DFT results

Zr3CoGe2 (Pnma)
functional: DFT (PBEsol)
minimum optical phonon frequency ω_min at the Γ point (imaginary modes negative): 63.60 1/cm